Calculated properties

WMoS2Se2 [Cm], nanosheet, layer count 1; PBE+D3(BJ); hole eff. mass (directional harmonic avg.) 0.545 mₑ
CoNiTi2O6 [R3]; optB88-vdW+U (remark: not the ground state; doubtful: it includes the strain energy of another functional's geometry); formation energy referenced to the R-3 phases of NiTiO3 and CoTiO3 1.464 meV per atom
Ag2In(11-20) surface [R3m], slab thickness = 9.1 Å; DFT-LDA (remark: doubtful); electronic density of states near the Fermi level (within about 0.2 eV) 0.355 states/eV per atom
SiGeO4 [P63mc]; rigid-ion Morse (force field) (remark: doubtful: the cell and its end members may not have kept one structure); formation energy referenced to the P63/mmc phases of SiO2 and GeO2 6.318 meV per atom
Mg2ZnO3 [P-3m1], neutral Zn vacancy, 24-atom cell; DFT (PBEsol); mean radial shift ⟨Δr⟩ of the defect's first neighbours (negative if inward) 0.084 Å; largest host-atom relaxation distance 0.097 Å
α-MoGe2(001) surface, slab thickness = 17.1 Å; DFT (PBE); workfunction 3.9 eV
CuPt-type Ga2AsSb; SevenNet-l3i5 (machine-learned potential); average volume per atom 27 Å³ per atom
BN, film with its surfaces parallel to the (110) planes, thickness: approx. 9 Å; r2SCAN meta-GGA; IP 6.9 eV
Fe2PtNi [Pmmm]; DFT-LDA; electronic density of states near the Fermi level (within about 0.2 eV) 0.662 states/eV per atom; Fermi-surface average of vF 3.934 10⁵ m/s; spin polarisation near the Fermi level -39.54 %; maximum atom-resolved spin moment 2.617 μ_B
rhombohedral GeTe(11-20) surface, slab thickness = 10.4 Å; revPBE+SOC; IP 4.5 eV
alpha-quartz SiO2(0001) surface [P3_221], slab thickness = 7.3 Å; HSE06@PBE; calculated electronic band gap 5.5 eV [measured: bulk SiO2 (hexagonal, P3121): band gap = 8.9 eV (direct)]
wurtzite ZnSe, neutral C in an interstitial position, Zn-rich environment, 36 atoms per supercell; PBE+D3 (remark: doubtful: it includes the strain energy of another functional's geometry); defect formation enthalpy ΔHf 5.3 eV
2H-SnS2, nanosheet, layer count 3; r2SCAN+D3(BJ)-ATM; cleavage energy Ecl 0.2 J m⁻²
MgHf2O5 [Cmcm]; DFT-LDA; calculated electronic band gap 4.8 eV
MgAu2PbSn2 [R3m], Cd-on-Pb substitution, site fraction 1/4; DFT (PBEsol); ΔE_sub -0.2 eV
beta-quartz GeO2; r2SCAN meta-GGA; electron effective mass 0.39 mₑ